ZnAuGe (space group F4̄3m, #216)
functional: vdW-DF3-opt1
formation energy: -0.06 eV/atom